Task: estimate the DFT (PBE) result for the (100) surface of Zr2SnSiO8 [I-4m2] (6.8 Å film).
Answer: γ_surf 0.5 J/m²

Task: estimate the PBE+D3(BJ) result for a sheet of Cd2I3Cl [R-3m] (3 layers).
Answer: calculated band-gap energy 2.0 eV

Q: What does HSE06@PBE give for a (11-20) slab of rhombohedral Ge2STe [R3m, no. 160] (4.0 Å thick film)?
A: The calculated band-gap energy is 1.5 eV.

Q: What does DFT (PBE) give for monoclinic Ge2SeS3 [C2, no. 5] (remark: doubtful: it includes the strain energy of another functional's geometry)?
A: The E_f is -0.3 eV per atom.

Q: What does DFT (PBE) give for monoclinic GeHf2N4 [Pm, no. 6] (remark: doubtful)?
A: The hole conductivity effective mass (directional harmonic mean) is 2.261 mₑ.

Q: What does PBE+D3(BJ) give for a sheet of In3Ga3S2Se4 [Cm] (2 layers)?
A: The energy of cleavage is 0.3 J/m².

Q: What does PET-OMat-S (machine-learned potential) give for tetragonal CaSr [P4/mmm, no. 123]?
A: The E_f is 0.0 eV per atom.

Task: estimate the DFT (PBEsol) result for Ga substituting for Zn in CdZnS2 [R3m] (1 in 7).
Answer: cell parameter a 3.975 Å, cell parameter along the c axis 19.55 Å, doped-site bond distance d_avg, averaged over the 4 nearest neighbours 2.429 Å and relative change in mean atomic volume 1.586 %

Q: What does DFT (PBE) give for Ga2AlInO6 [R3] (remark: doubtful)?
A: The hole conductivity effective mass (directional harmonic mean) is 1.468 mₑ.

Task: estimate the PET-OMat-S (machine-learned potential) result for a neutral Ge interstitial in Si2CGe [Pmm2] (32-atom cell, from the pure elements).
Answer: formation energy 1.3 eV

Task: estimate the r2SCAN meta-GGA result for a V_O^0 center (4-fold site) in rhombohedral Ta2LiKO6 [R3, no. 146] (30-atom host supercell, chemical potentials taken from the elemental phases).
Answer: formation energy 6.5 eV

Task: estimate the DFT-LDA result for a (001) slab of orthorhombic CuS (cupric sulfide) [Cmcm, no. 63] (5.3 Å thick film).
Answer: D(E) averaged from about 0.2 eV below to about 0.2 eV above E_F 0.962 states/eV per atom

Q: What does PBE+U give for rhombohedral BiSbCr2O6 [R3, no. 146]?
A: The total magnetic moment per atom is 0.6 μ_B/atom.

Task: estimate the DFT (PBE) result for a V_B^0 center in tetragonal Ta3B2 [P4/mbm, no. 127] (30-atom simulation cell, B-rich chemical potentials).
Answer: formation energy 3.3 eV

Task: estimate the r²SCAN+D3(BJ)-ATM result for the (001) surface of Li2TiF6 [P42/mnm] (18.1 Å film).
Answer: γ_surf 0.4 J/m²

Q: What does DFT (PBE) give for the (11-20) surface of AgGaO2 [P3m1] (9.4 Å film) (remark: doubtful: it includes the strain energy of another functional's geometry)?
A: The γ_surf is 0.0 J/m².

Q: What does AM05 give for a (010) slab of orthorhombic MoWSi4 [Cmmm, no. 65] (15.7 Å thick film)?
A: The D(E) averaged from about 0.2 eV below to about 0.2 eV above E_F is 0.327 states/eV per atom.

Q: What does DFT (PBE) give for a F_O center (7-fold site) in tetragonal TaRbCs2O8 [I-42m, no. 121] (1/16 substitution) (remark: doubtful)?
A: The total spin magnetic moment of the cell is 0.000 μ_B and the maximum atom-resolved spin moment is 0.000 μ_B.

Q: What does MACE-MPA-0 (machine-learned potential) give for a neutral Sn-on-I antisite in Cs2SnI6 [Fm-3m] (36-atom cell, from the pure elements)?
A: The formation energy is 0.4 eV.

Task: estimate the PBE+D3(BJ) result for a Ga_Cu center (8-fold site) in orthorhombic Cu2SeTe [Pmm2, no. 25] (1/16 substitution).
Answer: D(E) averaged from about 0.4 eV below to about 0.4 eV above E_F 0.383 states/eV per atom

Task: estimate the DFT (PBEsol) result for an Al_i^0 center in triclinic Al2In3P4Sb [P1, no. 1] (periodic cell with 30 atoms).
Answer: calculated energy gap between occupied and unoccupied states 0.000 eV

Q: What does r2SCAN meta-GGA give for RhCo2 [P-3m1] (remark: doubtful: it includes the strain energy of another functional's geometry)?
A: The E_f is 0.1 eV per atom.

Task: estimate the optB88-vdW result for a Si_Al center (next to 8 Al and 4 Ga) in orthorhombic Al3Ga [Cmmm, no. 65] (1/24 substitution) (remark: doubtful: it includes the strain energy of another functional's geometry).
Answer: substitution energy E_sub 0.7 eV

Task: estimate the DFT (PBEsol) result for trigonal ZnCd2MgS4 [P3m1, no. 156].
Answer: cell parameter a 4.002 Å, cell parameter along the c axis 13.14 Å, ρ 4.032 g/cm^3, mean distance to the closest neighbouring atom 2.421 Å and average distance from Cd to its 4 nearest neighbors 2.503 Å